{"compound": "SrRh4P3", "space_group": "P4/mmm", "system": "neutral Sr-site vacancy, 32-atom cell, from the pure elements", "method": "rVV10", "remark": "doubtful: it includes the strain energy of another functional's geometry", "ΔEf [eV]": 2.82}
{"compound": "MgRh2Zn3Si2", "space_group": "P3m1", "system": "neutral Si vacancy (site 1 of 2), 32-atom cell, from the pure elements", "method": "PBEsol", "ΔEf [eV]": 2.30}
{"compound": "Y2Ge3", "space_group": "Immm", "system": "neutral Y-site vacancy, 25-atom cell, Y-rich", "method": "PET-OMat-S (machine-learned potential)", "ΔEf [eV]": 3.82}
{"compound": "MgSc4Cu5", "space_group": "P4/mmm", "system": "neutral Mg-site vacancy, 40-atom cell, from the pure elements", "method": "r2SCAN", "remark": "doubtful", "ΔEf [eV]": 1.96}